Calculated properties

MgGeTeO6 in P-31c
functional: r2SCAN+rVV10
net magnetic moment μ: 0.0 Bohr magnetons per atom